First-principles data

Crystal  Symmetry  Case  Method  Remark  Result
Al  Fm-3m, #225  Fe_Al  RPBE  -  local magnetic moment on the solute atom 1.5 μB; change in total magnetic moment due to the defect 1.3 μB
F⁻ production by DEA to gas-phase AsFBr2 with AsBr2 as the neutral fragment  -  -  ωB97M-V//ωB97X-D3(BJ)  not checked against measurements  thermodynamic threshold (T = 0 K) 1.08 eV
wurtzite Al0.67Sc0.33N with 16.7% B on the cation sublattice  -  (0001) film at +1% biaxial strain, one quasi-random Al24Sc16B8N48 cell  r2SCAN+rVV10  -  effective coordination number (ECN) of N 2.7; mean N bond length 1.765 Å
elementary step TaBr3* + * → TaBr2* + Br* on Al3Ta(110) with Al termination  -  -  rev-vdW-DF2  this method missed its lab check  energy barrier for the surface reaction from the adsorbed initial state 0.29 eV